compound & symmetry & functional & remark & result \\
\hline
Mg-Sn-Cu-Ag compound MgSnCu3Ag & No. 160 & DFT (r2SCAN) & without LO-TO splitting & highest-frequency Γ mode without LO–TO splitting 291 1/cm \\
calcium cadmium telluride Ca2CdTe3 & No. 164 & PET-MAD-S 1.6 (machine-learned potential) & - & bulk elastic modulus 44 GPa \\
Ti-Cu-Ga compound TiCu2Ga & No. 123 & hybrid DFT (HSE06) & doubtful: it relaxed to a cell whose proportions differ from the given one's by over 8% & E_f -0.13 eV per atom \\
NiCu3Ga2 & P-3m1 & PET-OMat-S (machine-learned potential) & - & volume 13.0 Å³/atom \\